Simulation summary

Hf3SiO8 (I-42m) was studied in r²SCAN, where its enthalpy of formation equals -3.59 eV per atom.